## amorphous oxide with a metal composition of In:Ga:Zn = 1:4:1, O atom (bonded to 2 Ga; to 1 In and 2 Ga without the defect; 3.74 Å from the defect) at interstitial H (charge -1; as a hydroxyl; nearest metals Ga at 2.4 Å, Ga at 2.5 Å, In at 2.5 Å, Ga at 3.3 Å and Ga at 3.5 Å)
r2SCAN meta-GGA results
remark: such values missed their lab check; a learned potential made the glass; the structure isn't a minimum in HSE06; metals trap two of the electrons, and in HSE06 such forms are almost never as stable as charge +1; includes a lasting rearrangement of the glass; the sign means little, as η is near 1
¹⁷O C_Q: 4.80 MHz
EFG asymmetry parameter η: 0.98

## amorphous oxide with a metal composition of In:Ga:Zn = 4:1:1, O atom (bonded to 2 In and 1 Ga at 1.84 to 2.16 Å), defect-free, quenched sample 5
r2SCAN with semicore states results
remark: such values missed their lab check; a learned potential made the glass
¹⁷O C_Q: 3.81 MHz

## amorphous oxide with a metal composition of In:Ga:Zn = 3:1:1, O atom (bonded to 1 In, 1 Ga and 2 Zn; 3.28 Å from the defect) at an O vacancy (charge 0; the missing O was bonded to 2 In and 2 Zn; nearest metals In at 1.6 Å, In at 1.8 Å, Zn at 2.3 Å, Zn at 2.5 Å and Zn at 3.2 Å)
LAK on r2SCAN geometries results
remark: such values missed their lab check; a learned potential made the glass; includes a lasting rearrangement of the glass
¹⁷O C_Q: -2.02 MHz

## amorphous Ga-Zn-O with Ga:Zn = 2:1, O atom (bonded to 2 Ga and 1 Zn; 3.63 Å from the defect) at interstitial H (charge -1; as H on metal; nearest metals Ga at 1.7 Å, Zn at 1.8 Å, Ga at 2.2 Å, Zn at 3.0 Å and Ga at 3.1 Å)
HSE06 on r2SCAN geometries results
remark: such values missed their lab check; a learned potential made the glass; usually not the lowest form at this charge; the sign means little, as η is near 1
¹⁷O C_Q: -4.75 MHz

## amorphous Ga-Zn-O with Ga:Zn = 5:1, O atom (bonded to 3 Ga; 2.56 Å from the defect) at interstitial H (charge -1; as H on metal; nearest metals Ga at 1.7 Å, Zn at 1.7 Å, Ga at 3.0 Å, Ga at 3.1 Å and Ga at 3.2 Å)
HSE06 on r2SCAN geometries results
remark: such values missed their lab check; a learned potential made the glass; usually not the lowest form at this charge; includes a lasting rearrangement of the glass
¹⁷O C_Q: 5.19 MHz

## amorphous oxide with a metal composition of In:Ga:Zn = 1:1:2, O atom (bonded to 1 In, 2 Ga and 1 Zn; 3.36 Å from the defect) at an O vacancy (charge +2; the missing O was bonded to 4 Zn; nearest metals Zn at 2.2 Å, Zn at 2.5 Å, Zn at 2.6 Å, Ga at 3.3 Å and Ga at 3.6 Å)
LAK on r2SCAN geometries results
remark: such values missed their lab check; a learned potential made the glass
¹⁷O C_Q: 2.03 MHz

## a-InGaZnO<sub>4</sub> obtained at a quenching rate of 3 K ps⁻¹, O atom (bonded to 2 In and 2 Zn; 3.62 Å from the defect) at an O vacancy with one H 4.4 Å away (charge +1; as H on metal; the missing O was bonded to 2 Ga and 1 Zn; the metals nearest to the vacant site are Ga at 1.8 Å, Ga at 2.0 Å, Zn at 2.7 Å, Zn at 2.9 Å and Zn at 3.2 Å)
LAK on r2SCAN geometries results
remark: such values missed their lab check; a learned potential made the glass
¹⁷O C_Q: -1.35 MHz

## amorphous In-Ga-Zn oxide (In:Ga:Zn = 3:2:1), O atom (bonded to 2 In and 2 Ga; 2.57 Å from the defect) at an O vacancy holding one H (charge -1; as H on metal; the missing O was bonded to 1 In, 2 Ga and 1 Zn; nearest metals Ga at 1.8 Å, Ga at 2.2 Å, In at 2.5 Å, Ga at 3.0 Å and Zn at 3.2 Å)
r2SCAN meta-GGA results
remark: such values missed their lab check; a learned potential made the glass; it may ionize in a larger cell; metals trap two of the electrons, and in HSE06 such forms are almost never as stable as charge +1; includes a lasting rearrangement of the glass
¹⁷O C_Q: 3.37 MHz
EFG asymmetry parameter η: 0.47

## amorphous Ga-Zn-O with Ga:Zn = 1:2, O atom (bonded to 1 Ga and 3 Zn; to 1 Ga and 2 Zn without the defect; 3.54 Å from the defect) at an O vacancy with one H 2.1 Å away (charge +1; as H on metal; the missing O was bonded to 3 Ga; the metals nearest to the vacant site are Ga at 1.9 Å, Ga at 2.2 Å, Ga at 2.4 Å, Zn at 2.6 Å and Zn at 2.7 Å)
r2SCAN meta-GGA results
remark: such values missed their lab check; a learned potential made the glass
¹⁷O C_Q: 2.99 MHz
EFG asymmetry parameter η: 0.67

## amorphous oxide with a metal composition of In:Ga:Zn = 1:2:1, O atom (bonded to 1 In and 2 Ga; 2.84 Å from the defect) at an O vacancy holding two H (charge 0; as two H on metals; the missing O was bonded to 1 In, 1 Ga and 1 Zn; nearest metals Zn at 1.8 Å, Ga at 2.1 Å, In at 2.6 Å, Ga at 3.1 Å and Ga at 3.2 Å)
HSE06 on r2SCAN geometries results
remark: such values missed their lab check; a learned potential made the glass
¹⁷O C_Q: 5.84 MHz

## amorphous In-Ga-O with In:Ga = 1:2, O atom (bonded to 3 Ga; 3.08 Å from the defect) at an O vacancy holding one H (charge -1; as H on metal; the missing O was bonded to 3 Ga; nearest metals Ga at 1.9 Å, Ga at 2.1 Å, Ga at 2.4 Å, Ga at 2.7 Å and Ga at 3.4 Å)
LAK on r2SCAN geometries results
remark: such values missed their lab check; a learned potential made the glass; it may ionize in a larger cell; metals trap two of the electrons, and in HSE06 such forms are almost never as stable as charge +1
¹⁷O C_Q: 4.71 MHz

## amorphous In-Ga-O with In:Ga = 1:5, O atom (bonded to 3 Ga at 1.85 to 2.02 Å), defect-free, quenched sample 8
LAK on r2SCAN geometries results
remark: such values missed their lab check; a learned potential made the glass
¹⁷O C_Q: 6.49 MHz